Computed values

Task: estimate the SCAN result for the orthorhombic Mg₂SSe(0 1 0) surface (space group Pmmn, no. 59) (t_film = 16.0 Å) (remark: doubtful: it includes the strain energy of another functional's geometry).
Answer: γ_surf 0.44 J/m²